Computed values

Calculations on a neutral F interstitial defect (F_i) in Pt3TeS3Se2 (P3m1) (calculated in a cell of 36 atoms) with r2SCAN+rVV10 yield a density of states N(E) averaged over approximately EF ± 0.4 eV of 0.148 states/eV per atom.